chlorine solute at the Σ11[1-10](113) symmetrical tilt grain boundary in face-centered cubic gold, replacing Au at the most compressed boundary site, coverage of one solute atom per 0.71 nm²
functional: DFT-r2SCAN
remark: this method missed its lab check
E_seg vs. substitutional solute in bulk Au (E_seg < 0: segregation favored): 0.01 eV